1. tetragonal BiCaHMg (P4/nmm, no. 129): HSE06 bulk modulus 39 GPa
2. CuAu-ordered CuInS$_{2}$, +0.5% biaxial strain in the (001) plane: BEEF-vdW lowest optical phonon at the zone centre (negative if imaginary) 65.39 cm⁻¹
3. hexagonal CsPZn (P6$_{3}$/mmc, no. 194): PET-OMat-S+D3(BJ) (machine-learned potential) bulk modulus 37 GPa
4. tetragonal Cd$_{2}$Hg$_{2}$Se$_{5}$Sn (I-4m2, no. 119): PET-OMat-S (machine-learned potential) (remark: without LO-TO splitting) top optical phonon 165 cm⁻¹
5. WGe2 (I4/mmm), +1% uniaxial strain along [110]: r2SCAN (remark: without LO-TO splitting) top optical phonon 272 cm⁻¹
6. orthorhombic ordered Mg$_{0.2}$Cd$_{0.4}$Zn$_{0.4}$O (Imm2, no. 44): r2SCAN transverse speed of sound in a polycrystal 2.217 km/s, elastic Debye temperature 314.2 K
7. tetragonal ScY$_{4}$ (I4/m, no. 87): r2SCAN+SOC volume 31.5 Å³ per atom
8. monoclinic Cu$_{5}$Sn (C2, no. 5): r2SCAN (remark: without LO-TO splitting) top optical phonon 234 cm⁻¹